Q: What does HSE06 hybrid DFT give for a pair made of a carbon substitutional on sulfur and a phosphorus substitutional on sulfur (C_S–P_S) in 2H-MoS2 (2H, expt. lattice, q = -1, defect point group C_3v)?
A: The mean distance from C to 3 Mo neighbours (for the defect's C) is 2.008 Å and the bond length P-C (at the defect) is 2.067 Å.